{"compound": "wurtzite GaN", "space_group": "P63mc", "system": "Fe on Ga's site next to P on N's site, charge -1, spin 2, about Cs symmetry, nucleus: Ga with 4 N at 1.95 Å, 4.74 Å from the atom with the most spin", "method": "r2SCAN on HSE06 geometries", "remark": "the isotropic part lacks core polarization; in a test radical the isotropic part was over 25% off the all-electron value", "A_iso(⁶⁹Ga) [MHz]": 15.5, "axial hyperfine coupling constant b of ⁶⁹Ga (with A∥ = a + 2b) [MHz]": 0.89}